{"compound": "RbHgNiF6", "space_group": "F-43m, #216", "method": "r²SCAN+U", "net magnetization [Bohr magnetons per atom]": 0.1}